Calculations on Ca-doped monoclinic Hf0.5Zr0.5O2 (P21/c) with Ca on 6.25% of cation sites and charge-compensating vacancies on 3.12% of O sites (polar-phase (111) in-plane lattice, ε∥ = +2%, this phase in its lowest-energy epitaxial orientation, single quasirandom Hf15Zr15Ca2O62 supercell) with DFT (LDA) (remark: not checked against measurements) yield a pseudocubic short-axis length of 4.923 Å, an intermediate pseudo-cubic cell parameter of 5.080 Å and a max(apc, bpc, cpc) of 5.288 Å.
With ωB97M(2)//PBE0-D3(BJ), we obtain for the gas-phase reaction SiH3(CF3) → SiH2(CF3) + H a bond strength as the dissociation enthalpy at T = 298 K of 391.6 kJ/mol.
With DFT-PBEsol, we obtain for the W interstitial in cubic diamond (carbon) (lowest-energy state along the hop path) (remark: a rival form or path lies close; the same calculation in r2SCAN missed its lab check) a relaxation volume in charge state 0 of 23.4 Å3.
Calculations on Si:Bi (Fd-3m, [Bi] = 9.2×10²⁰ cm⁻³, 1.85% of Si sites) (periodically repeated neutral dopants, lattice constants fixed at the undoped r2SCAN values, no SOC) with HSE06 on r2SCAN geometries (remark: this method missed its lab check) yield a computed doped-minus-undoped band gap difference using the host-like band edges of -0.090 eV.